Formula & Space group & Theory & Remark & Result \\
\hline
InB₆P₇ & Imm2 & r²SCAN & - & calculated density 3.573 g cm⁻³; average nearest-neighbor distance ⟨d_NN⟩ 2.011 Å; cell parameter a 3.266 Å; unit-cell parameter b 23.96 Å; unit cell dimension c 4.709 Å; B-site bond length averaged over the 4 nearest neighbours 1.996 Å \\
ZrSi₅C₄Ge₂ & P3m1 & HSE12s & - & calculated bandgap energy 0.0 eV \\
Ca2CdTe2S & Immm & BEEF-vdW & - & B_0 40 GPa \\
NiVF₆ & R-3 & rVV10 & not the ground state & density of states N(E) averaged over approximately E_F ± 0.2 eV 0.694 states/eV per atom; spin polarisation in the vicinity of the Fermi level 96.89 %; largest local magnetic moment (spin contribution) 1.677 μ_B \\
ordered AlP₀.₅Sb₀.₅ & P3m1 & PBE0 & - & calculated bandgap energy 1.6 eV \\
SrCu₂Al & P6₃/mmc & PBEsol & - & lowest zone-center optical phonon frequency (negative if imaginary) 45.98 1/cm; phonon resistivity ρ_ph perpendicular to c at T = 300 K 7.566 micro-ohm cm; phonon resistivity ρ_ph parallel to c at T = 300 K 37.69 micro-ohm cm; electron-phonon coupling constant λ 0.299; conduction-electron mean free path at 300 K 11.99 nm \\
Be2GeSiP4 & I-4 & LDA & - & hole conductivity effective mass (directional harmonic mean) 0.275 m_e \\
NbPtCuAl & F-43m & r²SCAN & - & density of states N(E) averaged over approximately E_F ± 0.2 eV 0.547 states/eV per atom; ⟨v_F⟩ 4.212 10⁵ m/s; Hill shear modulus 33.73 GPa; modulus of elasticity (Hill average) 95.62 GPa; C11 207.3 GPa; C12 185.9 GPa \\